DFT results

Calculations on an O atom (bonded to H and C, and to Ti of the surface) of intact adsorbed MeOH on clean TiN(100) surface (surface coverage 0.86 nm⁻²) with RPBE ΔSCF on r2SCAN+rVV10 geometries (remark: its lab check passed, but had no case like this) yield an O 1s BE (vs. EF, one-point calibration to experiment) of 534.30 eV.
Calculations on tetragonal ZrO2 (P42/nmc) with cation sites 12.5% occupied by Nb and 3.12% vacant as charge compensation (zero stress, one Zr27Nb4O64 special quasirandom structure (SQS)) with r2SCAN+rVV10 (remark: this method missed its lab check) yield an energy relative to the polar o-phase (Pca2_1) of 15.4 meV per formula unit.
With r2SCAN+rVV10, we obtain for pseudomorphic Fe on W(110) (remark: this method missed its lab check on wetting) a formation energy per atom of monolayer 1 relative to the unstrained bulk metal (negative = wetting) of -0.17 eV, an energy per atom to add ML 2, referenced to strain-free bulk metal of 0.01 eV, an energy per atom to add ML 3, referenced to strain-free bulk metal of 0.18 eV, an areal energy cost of depositing the first monolayer from the bulk metal (negative if favorable) of -0.38 J m⁻², a binding energy per atom of the first monolayer relative to free atoms (positive = bound) of 5.05 eV and a first-monolayer subsurface energy relative to the surface overlayer, per atom (negative if burial is favoured) of 0.72 eV.
With optB88-vdW//rev-vdW-DF2, we obtain for the reaction Ir(hfac)(CO)2* + O* → Ir(hfac)(CO)* + CO2* on Ir(111) (hfac: hexafluoroacetylacetonate) (remark: this method puts whole depositions too far uphill) a ΔEr (each adsorbed species calculated separately) of 0.55 eV.
With ωB97M-V//ωB97X-D3(BJ), we obtain for the ion-pair process e⁻ + ZrCl3(NC4H8)(g) → ZrCl3⁻(g) + NC4H8⁺(g, rearranged) + e⁻ (ligand: pyrrolidino) (remark: not checked against measurements; a ground state's spin is unsure) an Eth (thermochemical, 0 K) of 7.56 eV.
With rev-vdW-DF2, we obtain for the I-elimination step SiIN(C(CH3)(NCH3))(CH3)(ad) → SiN(C(CH3)(NCH3))(CH3)(ad) + I(ad) on the Co/Si termination of CoSi(100) (remark: not checked against measurements; an adsorbate has partly split; close to its periodic image, so may depend on the cell's size) a ΔEr (each adsorbed species calculated separately) of 0.14 eV.
With r2SCAN meta-GGA, we obtain for face-centered cubic gold (structure optimized with r2SCAN) a product of bulk resistivity and electron mean free path, ρ₀λ, for constant mean free path of 8.52 ×10⁻¹⁶ Ω m².
With LAK on r2SCAN geometries, we obtain for an In atom (neighbours O at 2.03, 2.12, 2.12, 2.35, 2.38 and 2.54 Å; nearest metal Zn at 3.15 Å; 4.85 Å from the defect) at an O vacancy (charge +1; the missing O was bonded to 4 In; nearest metals In at 1.9 Å, In at 2.2 Å, In at 2.7 Å, In at 2.7 Å and Zn at 3.1 Å) in amorphous indium-zinc oxide (1:1 In:Zn) (remark: a learned potential made the glass; it may ionize in a larger cell; this form is never the stable one in HSE06) an integrated s spin density within the atom's PAW sphere of 0.002 electrons, an α minus β p-electron population in the atom's PAW sphere of 0.001 electrons and a spin-up minus spin-down d occupation in the atom's PAW sphere of 0.000 electrons.
With B2GP-PLYP-D3(BJ)//ωB97X-D3(BJ), we obtain for the gas-phase dissociative ionization e⁻ + CHCl=CHCl → CHCl⁺ + CHCl + 2 e⁻ (parent molecule: (Z)-1,2-dichloroethylene) (remark: this method's mean absolute error is over its lab check's limit; a ground state's spin is unsure) an Eth (thermochemical, 0 K) of 15.71 eV.
Calculations on the decomposition of surface-bound CH3C(CH2)CH3 to surface-bound CH3C(CH)CH3 and hydrogen adatom on Mo(110) with rev-vdW-DF2 yield a r(C···H) of the scissile bond in the transition structure of 1.64 Å, a magnitude of the TS imaginary frequency with the slab atoms held fixed of 900 cm-1, a total net Bader charge of the adsorbed species in the TS geometry of -0.87 e and a zero-point energy correction to the forward activation energy of -0.14 eV.
With PBEsol ΔSCF on HSE06 geometries, we obtain for an N atom (bonded to 1 H at 1.03 Å, 2 Si at 1.83 to 1.88 Å and 1 Ga at 1.99 Å; 3.0 Å from the defect's centre; 1.0 Å into the amorphous Si3N4 from the interface at the Ga face (0001) of GaN) at an N vacancy (charge -1; 3.7 Å into the amorphous Si3N4 from the interface at the Ga face (0001) of GaN) in a stack of Si3N4/GaN structure with polar interfaces (remark: atoms' shifts narrowly missed their lab check; one small model of the interface; includes a wider rearrangement of the stack; atoms move off their sites; includes this model's interface dipole) a N 1s core-level shift (CLS) from the mean binding energy inside the GaN in the absence of the defect of 0.84 eV, an initial-state contribution to the N 1s core-level shift relative to the mean line position inside defect-free GaN of 0.12 eV and a screening contribution to the N 1s core-level shift, referenced to the average inside the GaN without the defect of 0.72 eV.
With r2SCAN meta-GGA, we obtain for O interstitial in an O-enriched TiN(001)/a-Ta2O5/TiN(001) stack (+5.2 O/nm²) (separation of 1.8 Å from the electrode's top atomic plane facing interface 1, areal concentration 8.6×10¹³ cm⁻²) (remark: one site in one model; includes a wider rearrangement of the stack; not checked against measurements) a ΔEf at the gate-electrode Fermi level, O2 molecules as reference of -1.50 eV.
Calculations on the gas-phase reaction Al(N(CH3)2)2(iPr-amd) → Al(N(CH3)2)2 + iPr-amd (iPr-amd: N,N'-diisopropylacetamidinate) with ωB97M-V//PBE0-D3(BJ) (remark: not checked against measurements) yield a reaction enthalpy at 298 K of 513.1 kJ mol⁻¹.
Calculations on an O atom (bonded to 1 In, 1 Ga and 1 Zn; 3.56 Å from the defect) at an O vacancy holding two H (charge 0; as two H on metals; the missing O was bonded to 2 In, 1 Ga and 1 Zn; nearest metals In at 2.0 Å, Ga at 2.3 Å, In at 2.5 Å, Zn at 2.5 Å and Zn at 3.4 Å) in low-density amorphous InGaZnO4 (4.75 g/cm³) with HSE06 on r2SCAN geometries (remark: such values missed their lab check; a learned potential made the glass) yield a ¹⁷O quadrupole coupling C_Q (eQV_zz/h) of 5.31 MHz.
Calculations on substitutional hafnium on the silicon site in quartz (silica) (space group P3221) with r2SCAN with HSE06 band edges + a polaron self-interaction correction (remark: spin-orbit coupling matters here, and is left out; less sure for a partly filled d or f shell; the host's gap may be too narrow) yield a (0/+1) charge transition level above the VBM of 0.83 eV and a (0/+1) charge transition level below the CBM of 6.96 eV.
Calculations on gaseous SnH2(OH) (name: dihydrido(hydroxo)tin) with ωB97M-V without VV10//ωB97X-D3(BJ) yield an electric dipole moment of 1.77 D.